crystal  space group  system  functional  remark  result
(10-10)-oriented AlN whose outermost Al atoms each carry one NH₂ and whose outermost N atoms each carry one H  -  Al atom (in C2H8AlN2; bonded to N and C, and to 2 N of the surface) of the adsorbed product of the step N-AlEt2* + N2H4 → N-AlEt(NHNH2)* + C2H6 (earlier: AlEt3 monomer binds at N-H and loses Et as C2H6), coverage 1.08 × 10¹⁴ cm⁻²  r²SCAN+rVV10  the product may have lower forms  aluminum–nitrogen bond length 1.85 Å; aluminum–carbon bond length 2.00 Å; minimum Al–N bond distance to the substrate 1.93 Å; largest Al(adsorbate)–N(surface) bond distance 1.94 Å; vertical distance above the highest heavy atom of the adsorbate-free surface 0.2 Å
ZnTe  F-43m  Al on Zn's site next to N on Te's site, charge 0, C3v symmetry  r2SCAN  further local modes may be missing  Al-N bond distance at the defect in the 64-site cell with one k-point 1.873 Å; net integrated spin magnetization 0 μ_B